(2×2) reconstruction of clean GaAs(111)B, neutral Se atom on As's site, 1.66 nm² cell by HSE06-D3(BJ)//r2SCAN+rVV10 (remark: r2SCAN+rVV10 missed its lab check; the dopant has lost some of that site's bonds) => E_seg(5→adatom) (negative = favourable) -0.27 eV